According to DFT-PBE, YSbF8 (space group P2/m, No. 10) has a net spin moment of 0.00 μ_B/atom. At the DFT-PBE level, PbS (lead monosulfide) (space group I41/a, No. 88) shows a net spin moment of 0.00 μ_B/atom. At the DFT-PBE level, CaPb (space group Pm-3m) shows a net spin moment of 0.00 μ_B/atom. According to DFT (r2SCAN), Li9Mn4Ge3O16 (space group R3, No. 146) has a net spin moment of 0.53 μ_B/atom. According to r²SCAN+rVV10, WXe2Cl6 (space group Fm-3m) has a net spin moment of 0.00 μ_B/atom. At the r²SCAN+rVV10 level, Sn8Si17O32S18 (space group P-3m1, No. 164) shows a net spin moment of 0.00 μ_B/atom. At the r²SCAN+rVV10 level, vanadium manganese nickel antimonide (VMnNi2Sb2) (space group I-42d, No. 122) shows a net spin moment of 1.00 μ_B/atom. At the r²SCAN+U level, cobalt iron aluminum oxide (Co2Fe3AlO8) (space group R3m, No. 160) shows a net spin moment of 1.07 μ_B/atom. At the r²SCAN+rVV10 level, potassium vanadium tungsten bromide (KVWBr6) (space group R3, No. 146) shows a net spin moment of 0.00 μ_B/atom. According to DFT (r2SCAN), intermetallic ZrNi2Be3 (space group P6/mmm, No. 191) has a net spin moment of 0.00 μ_B/atom. At the r²SCAN+rVV10 level, NaMn2AsTe (space group I41md, No. 109) shows a net spin moment of 0.00 μ_B/atom. According to DFT-PBE, Gd4N2Se3 (space group C2/m, No. 12) has a net spin moment of 0.00 μ_B/atom. According to HSEsol, KCa3SiCl3 (space group Pm-3m, No. 221) has a net spin moment of 0.00 μ_B/atom. At the r²SCAN+rVV10 level, silver gold bromide (AgAuBr2) (space group P-42m, No. 111) shows a net spin moment of 0.00 μ_B/atom. According to DFT (r2SCAN), Mn3Pb2 (space group Ibam) (remark: the magnetic order is undecided) has a net spin moment of 0.00 μ_B/atom. At the DFT (r2SCAN) level, tantalum gallium carbide (Ta3GaC2) (space group P63/mmc, No. 194) shows a net spin moment of 0.00 μ_B/atom. According to DFT (r2SCAN), magnesium ruthenium phosphide (MgRu2P2) (space group I4/mmm, No. 139) has a net spin moment of 0.00 μ_B/atom. According to DFT (r2SCAN), Li3AsF6 (space group C2/m, No. 12) has a net spin moment of 0.00 μ_B/atom. According to DFT (r2SCAN), intermetallic La3Au4 (space group R-3, No. 148) has a net spin moment of 0.00 μ_B/atom. According to DFT-PBE, NaOH (caustic soda) (space group Fddd, No. 70) has a net spin moment of 0.00 μ_B/atom. At the r²SCAN+U level, MgFeCrO4 (space group Imma) shows a net spin moment of 0.29 μ_B/atom. At the DFT (r2SCAN) level, strontium osmium oxide (SrOs2O6) (space group C2/m, No. 12) shows a net spin moment of 0.00 μ_B/atom. At the r²SCAN+rVV10 level, EuLuO2(OH)2 (space group P21/m) (remark: the magnetic order is undecided) shows a net spin moment of 0.75 μ_B/atom. At the HSEsol level, potassium sodium mercury antimonide (KNa2Hg3Sb3) (space group P-62m, No. 189) shows a net spin moment of 0.00 μ_B/atom.